{"formula": "AlN", "sg": "P6₃mc, hexagonal", "case": "wurtzite-type, sheared along [1̄21̄0] on (101̄1) with the remaining stresses relaxed to zero", "xc": "r2SCAN", "remark": "on a coarse k-mesh that may miss the band edges", "band gap at the r2SCAN maximum stress [eV]": 3.94}
{"formula": "Si", "sg": "Fd3̄m, cubic", "case": "cleavage fracture on a (100) plane decorated with As_Si substitutional defects, arsenic sheet concentration 1.69/nm², equivalent to 1 in every 4 primitive planar cells, neutral supercell, split at an interlayer distance of 1.36 Å", "xc": "r2SCAN", "remark": "on a k-mesh that may miss the band edges", "calculated band-gap energy at an unrelaxed cleavage opening of 0.25 Å [eV]": 0.00, "calculated band-gap energy at an unrelaxed cleavage opening of 0.45 Å [eV]": 0.00, "calculated band-gap energy at an unrelaxed cleavage opening of 0.65 Å [eV]": 0.00, "calculated band-gap energy at an unrelaxed cleavage opening of 0.9 Å [eV]": 0.00, "calculated band-gap energy at an unrelaxed cleavage opening of 1.4 Å [eV]": 0.00, "calculated band-gap energy at an unrelaxed cleavage opening of 2.2 Å [eV]": 0.00}
{"formula": "GaN", "sg": "P63mc", "case": "wurtzite structure, in compression along [10-10], other stresses relaxed", "xc": "r2SCAN", "remark": "on a k-mesh that may miss the band edges", "calculated band gap at 0% compressive strain [eV]": 2.31, "calculated band gap at 0.8% compressive strain [eV]": 2.29, "calculated band gap at 2% compressive strain [eV]": 2.26, "calculated band gap at 4% compressive strain [eV]": 2.19, "calculated band gap at 6% compressive strain [eV]": 2.11, "calculated band gap at 8% compressive strain [eV]": 2.03}
{"formula": "InP", "sg": "F4̄3m, cubic", "case": "ordered alloy formed by replacing 1 out of every 8 In atoms with Ga, cell formula In₇GaP₈, SG F4̄3m, charge 0, shear plane (111), shear direction [112̄], other σ_ij = 0", "xc": "HSE06 on r2SCAN geometries", "remark": "on a coarse k-mesh that may miss the band edges", "band gap at the r2SCAN peak stress (highest occupied to lowest unoccupied level, zero if the solute adds carriers) [eV]": 0.10}
{"formula": "Σ9 (111)/(-1-15)[1-10] asymmetric tilt grain boundary in diamond-cubic C", "xc": "HSE06", "remark": "from thin grains and few k-points, so it can be tenths of an eV off; the two grains' band edges are offset, which narrows the gap; the boundary was relaxed in a higher electronic state", "calculated band gap [eV]": 2.59, "highest occupied level relative to the bulk valence band maximum [eV]": 0.02, "energy of the lowest empty state relative to the bulk conduction-band edge [eV]": -2.67}
{"formula": "Σ59 (7-13)[11-2] symmetric tilt grain boundary in rock-salt MgO", "xc": "r2SCAN", "remark": "from thin grains and few k-points, so it can be tenths of an eV off; the two grains' band edges are offset, which narrows the gap", "calculated band gap [eV]": 3.88}